Calculated properties

3C-silicon carbide in No. 216, Co-on-Si substitution; HSE06 hybrid DFT (remark: a charge may not be stable; this method missed its lab check); lowest thermodynamically stable charge state: -2 e
gallium antimonide (GaSb), As-on-Ga substitution; DD-RSH-CAM (remark: a further charge may be stable); lowest thermodynamically stable charge state: 0.00 e
α-AlF3 in R-3c, interstitial Mo; r2SCAN with HSE06 band edges (remark: a lower state may be missing); lowest thermodynamically stable charge state: -2 e
cubic scandium oxide, As in an interstitial position; r2SCAN with HSE06 band edges (remark: a lower state may be missing; the guest may have taken a host atom's site; a further charge may be stable); lowest thermodynamically stable charge state: -3 e
YAG (YAG) in No. 230, P in an interstitial position; r2SCAN with HSE06 band edges (remark: a lower state may be missing; the guest may have taken a host atom's site); lowest thermodynamically stable charge state: -3 e
quartz (silica) in No. 154, Gd-on-Si substitution; DD-RSH-CAM (remark: this method missed its lab check); lowest thermodynamically stable charge state: -1 e
zinc-blende InAs in F-43m, Sn on As's site; DD-RSH-CAM (remark: a charge may not be stable; this method missed its lab check); lowest thermodynamically stable charge state: -1 e
2H-molybdenum disulfide in No. 194, La-on-Mo substitution; DD-RSH-CAM (remark: a charge may not be stable; this method missed its lab check); lowest thermodynamically stable charge state: -3 e
wurtzite ZnO in P63mc, Pd on Zn's site; HSE06 hybrid DFT (remark: a charge may not be stable); lowest thermodynamically stable charge state: -1 e
hexagonal lanthanum oxide, vanadium-on-La substitution; DD-RSH-CAM (remark: a charge may not be stable; this method missed its lab check); lowest thermodynamically stable charge state: -4 e
indium antimonide (InSb), Zn in an interstitial position; HSE06 hybrid DFT (remark: a lower state may be missing; a further charge may be stable; this method missed its lab check); lowest thermodynamically stable charge state: 0.00 e
alpha-silicon nitride in No. 159, Ar in an interstitial position; r2SCAN with HSE06 band edges (remark: the carriers may be the host's own; a lower state may be missing; a charge may not be stable); lowest thermodynamically stable charge state: -2 e